Simulation summary

reaction of [MoO2(OH)2(H2O)] with C4H6O6 in water to give [MoO2(C4H5O6)(OH)(H2O)] and H2O, ligand, in any protonation state: L-tartrate by ωB97M-V/C-PCM//B3LYP-D4 with no outer waters (remark: not checked against measurements, and ωB97M-V/SMD's mean absolute error on binding constants is 8.1 log units) → log Keq at 25 °C 2.3
bare W(110), reaction MoCl5 → MoCl4* + Cl*, 1.13 nm² cell by rev-vdW-DF2//r²SCAN+rVV10 (remark: not checked against measurements) → energy of the adsorbed products relative to the separated reactants -6.29 eV
antipolar orthorhombic (Pbca) Hf0.5Zr0.5O2 with La on 3.12% of the cation sites, Al on 3.12% of the cation sites and compensating vacancies on 1.56% of the O sites, stress-free, one quasi-random Hf15Zr15LaAlO63 cell by r²SCAN+rVV10 → effective number of nearest neighbors of Al 5.6, average bond length of Al 1.964 angstrom, effective number of nearest neighbors of O 3.4, average bond length of O 2.131 angstrom
oxygen vacancy (V_O) close to the interface between amorphous SiO2 and amorphous InGaZnO4, mixed Ga/In/Zn coordination (1/1/1), 2.2 Å inside a-InGaZnO4 from interface 1 by TASK (remark: one site in one model; a metastable level in HSE06; the glass itself may hold the carrier; a lower structure may be missing; the same calculation in HSE06 missed its lab check) → trap energy ET − EV for the +2/+1 transition, with respect to the a-InGaZnO4 valence band 2.26 eV
In2O3 with an amorphous structure, O atom (bonded to 4 In; to 3 In without the defect; 2.83 Å from the defect) at an O vacancy holding two H (charge 0; as two H on metals; the missing O was bonded to 4 In; nearest metals In at 2.0 Å, In at 2.1 Å, In at 2.9 Å, In at 3.2 Å and In at 3.6 Å) by LAK on r²SCAN geometries (remark: such values missed their lab check; a learned potential made the glass; the structure isn't a minimum in HSE06) → ¹⁷O C_Q 3.17 MHz
gas-phase dissociative ionization e⁻ + Ir(CO)(CNMe) → Ir(CNMe)⁺ + CO + 2 e⁻, CNMe: methyl isocyanide by PBE0-D3(BJ)//ωB97X-D3(BJ) (remark: not checked against measurements) → thermodynamic threshold (T = 0 K) 9.75 eV
gas-phase dissociation GeHMe2Cl⁻ → GeMe2Cl + H⁻ by ωB97M-V//ωB97X-D3(BJ) (remark: not checked against measurements; the ion is at best metastable; a dipole-bound anion wouldn't show in this basis) → dissociation energy at 0 K 2.57 eV
amorphous In-Ga-Zn oxide (In:Ga:Zn = 4:1:1), O atom (bonded to 3 In and 1 Zn; 3.18 Å from the defect) at an O vacancy holding one H (charge +1; as H on metal; the missing O was bonded to 4 In; nearest metals In at 2.0 Å, In at 2.3 Å, In at 2.6 Å, In at 2.6 Å and In at 3.5 Å) by r²SCAN (remark: such values missed their lab check; a learned potential made the glass) → ¹⁷O C_Q 1.70 MHz, electric-field-gradient (EFG) asymmetry η 0.45
Dy-doped anatase TiO2 with 2 Dy substituting for Ti and 1 oxygen vacancy per 12 formula units, relaxed to zero stress, lowest-energy configuration sampled, SG P1, axes as in ideal anatase, a ≤ b by LDA (remark: the same calculation in PBEsol on the r2SCAN+rVV10 structure missed its lab check; the anatase cell is partly reconstructed) → optical dielectric constant along the a axis 6.02, high-frequency dielectric constant along b 5.80, optical permittivity ε∞ along c 6.06
MoO2(CH3)F + H → MoO2F + CH4 reaction with all species adsorbed on Mo(110) by optB88-vdW//rev-vdW-DF2 (remark: the same calculation in rev-vdW-DF2 missed its lab check; the saddle is only one stage's, and another may be higher; DFT didn't follow the whole path) → E_act vs. separately adsorbed reactants 0.71 eV
Pt(111) whose terrace holds 5.6 Cl atoms per nm², etch step *PtCl + *Cl → PtCl2(g) (the Pt is an adatom, and takes Cl from the terrace), surface unit cell of 1.07 nm² by RPBE//r²SCAN+rVV10 (remark: not checked against measurements; its electronic state is in doubt; the open-shell product is less sure) → net reaction energy after product desorption 1.52 eV, reaction energy of the product desorption step 1.62 eV, negative of the adsorption energy of the gaseous product in its most stable adsorbed form found 1.60 eV
amorphous Si3N4 with 4.3 F and 4.3 NH per nm², etch step (*N)SiF3 + HF(g) → *NH + SiF4(g) (HF breaking the last Si-N back bond; once the site has reacted with 2 HF), at the Si that starts bonded to F at 1.57, F at 1.58, F at 1.58 and N at 1.67 Å, whose 1.67 Å bond breaks, 1.16 nm² cell by RPBE//r²SCAN+rVV10 (remark: not checked against measurements; its edge-sharing tetrahedra may be unusually reactive; one patch of a glass that a learned potential made; one site of one small amorphous model; the surface is metastable, as it has a lower form) → reaction energy from separated reactants to separated products -0.81 eV, final-state energy relative to the separated reactants (products still adsorbed) -0.65 eV, energy required to desorb the volatile reaction product -0.17 eV
zinc monoxide, Mn(Zn), charge +1, spin 2, about Cs symmetry, nucleus: Zn with 4 O at 1.95 to 2.02 Å, 3.26 Å from the atom with the most spin, mean of 2 alike by r²SCAN on HSE06 geometries → ⁶⁷Zn quadrupolar coupling constant CQ 10.1 MHz, N↑ − N↓ in the atom's Voronoi cell 0.006 electrons
(La, Al) co-substituted perovskite SrTiO3 (1 La on Sr sites and 1 Al on Ti sites per 4 formula units), (001) thin film with +3% in-plane biaxial strain, most stable arrangement tested, P1 phase, a ≤ b in pseudocubic notation by LDA (remark: the same calculation in r2SCAN+rVV10 missed its lab check; for one orientation of the dopants; the cell is polar, so this may be a frozen ferroelectric's response; r2SCAN+rVV10 missed a lab check of how strain shifts anatase's soft mode; omits the quantum motion that keeps real SrTiO3 non-polar) → polar soft-mode frequency ωSM along a 123 cm⁻¹, b-axis soft-mode frequency 39 cm⁻¹, soft TO mode frequency for E ∥ c 138 cm⁻¹, ratio of the soft-mode dielectric strength to the ionic permittivity along a 0.34, fractional soft-mode contribution to ε_ion along b 0.46, soft-mode fraction of the ionic dielectric constant along c 0.11
neutral complex [Zr(C10H12N2O8)(H2O)2] in water, dodecahedral, singlet, ligand bound by 2 amine N and 4 carboxyl O; ligand, in any protonation state: ethylenediaminetetraacetate by ωB97M-V/SMD//B3LYP-D4 with no outer waters → lowest Zr–O(carboxyl) Wiberg bond index 0.52, highest Zr–O(carboxyl) Wiberg bond order 0.55, WBI(Zr–N_amine) 0.34, Wiberg bond order between Zr and coordinated water 0.32
a-InGaZnO4 (cooled at 3 K/ps) with interstitial H, model 8 (168 atoms/cell) by DD-PBE0 (remark: a learned potential made the glass; the activation energy is too high, to judge by measurements) → long-range migration barrier from the lowest-energy site, charge state +1 1.24 eV
Si-O bond breaking by HF(aq) plus H3O⁺(aq) in SiO2 modeled as a Si(OSiH3)2Cl-OSiH3 cluster, 3 additional explicit water molecules, 1 M preassociated etchant, associative pathway by ωB97M-V/SMD//B3LYP-D4 (remark: this method missed its lab check) → electronic energy change on forming the reactant complex from the isolated reactants -30.1 kJ/mol, ΔE_elec of TS1 (Si–F formation, H transfer) vs. separated reactants -14.8 kJ/mol, electronic energy ΔE of the first intermediate (an adduct) with the separated reactants as zero -28.6 kJ/mol, Eel(TS2, H transfer) − Eel(separated reactants) -27.5 kJ/mol, ΔE_elec of INT2 (adduct) vs. separated reactants -32.0 kJ/mol, relative electronic energy of TS3 (Si-O scission, separated reactants set to zero) -29.2 kJ/mol
C2H2/NiSi2(111) (Si-terminated) by r²SCAN+rVV10//rev-vdW-DF2 (remark: the same calculation in rev-vdW-DF2 missed its lab check) → adsorption energy, with more negative values meaning stronger binding -2.12 eV, formation energy w.r.t. CH4(g) + H2(g) 2.79 eV
HCOOH adsorbed on amorphous SiO2 with 2.1 OSiMe3 and 2.1 OH per nm², coverage 0.69 per nm², intact by r²SCAN+rVV10 (remark: not checked against measurements; distant slab atoms move, so it may depend on the cell's size; one small patch, and a learned potential made the glass; the surface is metastable, as it has a lower form; at best metastable, as a reacted form is lower in r2SCAN+rVV10) → Ead (negative values indicate attraction to the surface) -0.70 eV
Zr (P63/mmc), slip by 1/3[-12-10] on (10-10), under 2% tensile biaxial strain in the plane by LDA on r²SCAN geometries (remark: not checked against measurements) → γ_usf with in-plane atomic positions held fixed and relaxation along the plane normal 267 mJ/m²
Hf(NMe2)4 adsorbed on TiN(111), with a full layer of NH in the places of the next N, adsorbed as the whole molecule, 0.68 per square nanometre by r²SCAN+rVV10 (remark: an idealized termination) → adsorption-induced deformation energy of the surface 0.03 eV, distortion energy of the adsorbate, E_dist,ads 0.13 eV, adsorbate-slab interaction energy, excluding deformation energies -1.02 eV, E_ads,nl (nonlocal dispersion part of the adsorption energy) -0.74 eV
aluminium (Fm-3m), suspended (111)-oriented film, 0.69 nm in thickness,, 3-atomic-layer slab, ordered H adsorption on the top side at a coverage of 7.3 × 10¹⁴ atoms/cm² by PBEsol on rescaled r²SCAN geometries (remark: not checked against measurements) → energy of adsorption per hydrogen atom from 1/2 H2, negative when bound, neglecting zero-point vibrations 0.19 eV
protonolysis reaction TiI4(g) + HCOOH(g) → Ti(HCOO)I3(g) + HI(g) by transition-state theory with Eckart tunneling on ωB97M-V//ωB97X-D3(BJ) (remark: this method missed its lab check on rates) → log10(k∞/cm³ molecule⁻¹ s⁻¹) at 100 °C -17.8, log10(k∞/cm³ molecule⁻¹ s⁻¹) at 200 °C -16.9, log10(k∞/cm³ molecule⁻¹ s⁻¹) at 300 °C -16.3, log10(k∞/cm³ molecule⁻¹ s⁻¹) at 400 °C -15.8
gaseous NiClBr⁻, doublet, anion of: bromochloronickel by ωB97X-D3(BJ) → zero-point energy EZP 0.045 eV